{"formula": "W₂Mo₂Te₇Se", "case": "freestanding sheet", "xc": "PET-OMat-S (machine-learned potential)", "E_mix (reference: WMoTe₄ and WMoSe₄ sheets of the same type) [meV per atom]": -8.060}
{"formula": "ordered Zr₀.₅Ti₀.₅O₂", "sg": "#13", "case": "(001)-oriented surface, 10.3 Å thick film", "xc": "PET-OMat-S (machine-learned potential)", "surface energy γ [J m⁻²]": 0.97}